First-principles data

C$_{10}$H$_{10}$Cl$_{2}$N$_{6}$O [P-1] by r2SCAN+rVV10 → average Bader charge of C 0.31 e, average Bader charge of H 0.24 e, average Bader charge of O -1.26 e, average Bader charge of N -0.62 e, average Bader charge of Cl -0.24 e
SrSc$_{2}$Se$_{4}$ [P2/m] by r2SCAN+rVV10 → average Bader charge of Sr 1.51 e, average Bader charge of Sc 1.81 e, average Bader charge of Se -1.28 e